Simulation summary

Ag2Al2S3Te (space group C2); r²SCAN; static relative permittivity: 8
Cd₂Hg₃SSe₄ (space group R3m); HSE06; calculated band gap: 0.4 eV
In4AlN5 (space group R3m), -3% uniaxial strain along [1-100]; HISS; calculated band gap: 1.7 eV
Ta₃NbNi₄Ga₄ (space group P4̄3m); HSE06; density ρ: 10.33 g/cm3; average nearest-neighbour interatomic distance: 2.466 Å; lattice parameter along the a axis: 5.696 Å; mean Ta–neighbor distance (4 nearest neighbors): 2.466 Å; mean Nb–neighbor distance (4 nearest neighbors): 2.467 Å